Rh$_{4}$LuYb (F-43m, cubic) was studied in r²SCAN, where its Yb-site μ$_{spin}$ magnitude (incl. SOC) equals 0.24 Bohr magnetons. Within r²SCAN, IrNiSrSi$_{2}$ (I-4m2, tetragonal) is found to have a Ni-site μ$_{spin}$ magnitude (incl. SOC) of 0.19 Bohr magnetons. RbNa2PuF6 (R3) was studied in r²SCAN, where its Pu-site μ$_{spin}$ magnitude (incl. SOC) equals 4.21 Bohr magnetons and its total spin moment M$_{spin}$ with spin–orbit coupling (SOC) equals 4.86 μB per formula unit. Within r2SCAN+U, V$_{2}$MnTl$_{3}$F$_{9}$ (P-3m1, trigonal) is found to have a Mn-site μ$_{spin}$ magnitude (incl. SOC) of 4.27 Bohr magnetons, a V-site μ$_{spin}$ magnitude (incl. SOC) of 2.28 Bohr magnetons and a total spin moment M$_{spin}$ with spin–orbit coupling (SOC) of 5.00 μB per formula unit. Within r2SCAN+rVV10, NpFr$_{2}$S$_{3}$ (C2/c, monoclinic) is found to have a Np-site μ$_{spin}$ magnitude (incl. SOC) of 2.66 Bohr magnetons and a total spin moment M$_{spin}$ with spin–orbit coupling (SOC) of 2.87 μB per formula unit. Within r²SCAN, IrNi$_{3}$ (C2/m, monoclinic) is found to have an Ir-site μ$_{spin}$ magnitude (incl. SOC) of 0.51 Bohr magnetons and a total spin moment M$_{spin}$ with spin–orbit coupling (SOC) of 2.62 μB per formula unit. Within r2SCAN+rVV10, CrLiCsTe$_{3}$ (P2$_{1}$/m, monoclinic) is found to have a Cr-site μ$_{spin}$ magnitude (incl. SOC) of 3.08 Bohr magnetons, a Te-site μ$_{spin}$ magnitude (incl. SOC) of 0.14 Bohr magnetons and a total spin moment M$_{spin}$ with spin–orbit coupling (SOC) of 2.59 μB per formula unit. TiFr$_{3}$Cl$_{6}$ (C2/c, monoclinic) was studied in r2SCAN+U+rVV10, where its Ti-site μ$_{spin}$ magnitude (incl. SOC) equals 0.84 Bohr magnetons and its total spin moment M$_{spin}$ with spin–orbit coupling (SOC) equals 1.00 μB per formula unit. Within r²SCAN, Pt$_{3}$Ni$_{4}$Co (P4/mmm, tetragonal) is found to have a Co-site μ$_{spin}$ magnitude (incl. SOC) of 2.09 Bohr magnetons, a Pt-site μ$_{spin}$ magnitude (incl. SOC) of 0.32 Bohr magnetons and a total spin moment M$_{spin}$ with spin–orbit coupling (SOC) of 6.09 μB per formula unit. Cs$_{2}$Pu$_{3}$O$_{14}$Te$_{2}$ (P-1, triclinic) was studied in r2SCAN+U, where its Pu-site μ$_{spin}$ magnitude (incl. SOC) equals 1.56 Bohr magnetons and its total spin moment M$_{spin}$ with spin–orbit coupling (SOC) equals 5.62 μB per formula unit. MoMnIr2 (P4/mmm) was studied in r²SCAN, where its Mo-site μ$_{spin}$ magnitude (incl. SOC) equals 0.88 Bohr magnetons, its Mn-site μ$_{spin}$ magnitude (incl. SOC) equals 2.96 Bohr magnetons, its Ir-site μ$_{spin}$ magnitude (incl. SOC) equals 0.20 Bohr magnetons and its total spin moment M$_{spin}$ with spin–orbit coupling (SOC) equals 1.47 μB per formula unit. Within r2SCAN+rVV10, Sc3I7Br (P3m1) is found to have a Sc-site μ$_{spin}$ magnitude (incl. SOC) of 0.23 Bohr magnetons and a total spin moment M$_{spin}$ with spin–orbit coupling (SOC) of 1.00 μB per formula unit. Mn$_{2}$TlCs$_{3}$I$_{8}$ (P-3m1, trigonal) was studied in r2SCAN+U+rVV10, where its Mn-site μ$_{spin}$ magnitude (incl. SOC) equals 4.46 Bohr magnetons. PaHgF$_{6}$ (Fm-3m, cubic) was studied in r²SCAN, where its Hg-site μ$_{spin}$ magnitude (incl. SOC) equals 0.34 Bohr magnetons and its total spin moment M$_{spin}$ with spin–orbit coupling (SOC) equals 1.00 μB per formula unit. BiCrP$_{2}$O$_{8}$ (P-3m1, trigonal) was studied in r2SCAN+U, where its Cr-site μ$_{spin}$ magnitude (incl. SOC) equals 2.41 Bohr magnetons. Within r2SCAN+U, SnPuK$_{2}$Br$_{8}$ (P2/m, monoclinic) is found to have a Pu-site μ$_{spin}$ magnitude (incl. SOC) of 4.61 Bohr magnetons and a Sn-site μ$_{spin}$ magnitude (incl. SOC) of 0.21 Bohr magnetons. Within r2SCAN+U, Np$_{2}$NiK$_{3}$O$_{9}$ (P3m1, trigonal) is found to have a Ni-site μ$_{spin}$ magnitude (incl. SOC) of 1.67 Bohr magnetons. Mn$_{3}$YbRa$_{4}$O$_{12}$ (R-3m, rhombohedral) was studied in r2SCAN+U, where its Yb-site μ$_{spin}$ magnitude (incl. SOC) equals 0.97 Bohr magnetons, its Mn-site μ$_{spin}$ magnitude (incl. SOC) equals 2.53 Bohr magnetons and its total spin moment M$_{spin}$ with spin–orbit coupling (SOC) equals 1.11 μB per formula unit. Ir$_{2}$Rh$_{6}$Cr (C2/m, monoclinic) was studied in r²SCAN, where its Cr-site μ$_{spin}$ magnitude (incl. SOC) equals 2.32 Bohr magnetons. PaIn$_{2}$SrCl$_{8}$ (Pmmm, orthorhombic) was studied in r2SCAN+rVV10, where its Pa-site μ$_{spin}$ magnitude (incl. SOC) equals 0.84 Bohr magnetons. Within r²SCAN, Ni12IrZn3 (P4/mmm) is found to have an Ir-site μ$_{spin}$ magnitude (incl. SOC) of 0.71 Bohr magnetons and a total spin moment M$_{spin}$ with spin–orbit coupling (SOC) of 6.84 μB per formula unit. USc$_{3}$Li$_{3}$Se$_{8}$ (R-3m, rhombohedral) was studied in r²SCAN, where its U-site μ$_{spin}$ magnitude (incl. SOC) equals 1.79 Bohr magnetons. Gd$_{2}$H$_{4}$Te (R-3m, rhombohedral) was studied in r²SCAN, where its Gd-site μ$_{spin}$ magnitude (incl. SOC) equals 6.84 Bohr magnetons. Within r²SCAN, Al$_{2}$Cu$_{2}$Co$_{2}$TiHf (P-4m2, tetragonal) is found to have a Co-site μ$_{spin}$ magnitude (incl. SOC) of 1.35 Bohr magnetons. PuYSr$_{2}$O$_{6}$ (P2$_{1}$/c, monoclinic) was studied in r²SCAN, where its Pu-site μ$_{spin}$ magnitude (incl. SOC) equals 2.55 Bohr magnetons. Sn$_{2}$MnSbS$_{5}$ (Cmc2$_{1}$, orthorhombic) was studied in r2SCAN+rVV10, where its Mn-site μ$_{spin}$ magnitude (incl. SOC) equals 3.50 Bohr magnetons. Al$_{4}$PuCe (F-43m, cubic) was studied in r²SCAN, where its Ce-site μ$_{spin}$ magnitude (incl. SOC) equals 0.84 Bohr magnetons, its Pu-site μ$_{spin}$ magnitude (incl. SOC) equals 5.02 Bohr magnetons and its total spin moment M$_{spin}$ with spin–orbit coupling (SOC) equals 6.62 μB per formula unit. Within r²SCAN, Na3Ce2PuS6 (C2/m) is found to have a Ce-site μ$_{spin}$ magnitude (incl. SOC) of 0.98 Bohr magnetons and a Pu-site μ$_{spin}$ magnitude (incl. SOC) of 4.56 Bohr magnetons. ULiBr$_{6}$ (C2/c, monoclinic) was studied in r2SCAN+rVV10, where its U-site μ$_{spin}$ magnitude (incl. SOC) equals 1.10 Bohr magnetons. Na6IrO6 (R-3) was studied in r²SCAN, where its Ir-site μ$_{spin}$ magnitude (incl. SOC) equals 1.15 Bohr magnetons and its O-site μ$_{spin}$ magnitude (incl. SOC) equals 0.16 Bohr magnetons. MoUB$_{4}$ (Cmmm, orthorhombic) was studied in r²SCAN, where its U-site μ$_{spin}$ magnitude (incl. SOC) equals 1.24 Bohr magnetons. Within r2SCAN+U, ULuBa$_{2}$O$_{6}$ (I4/m, tetragonal) is found to have a U-site μ$_{spin}$ magnitude (incl. SOC) of 0.84 Bohr magnetons.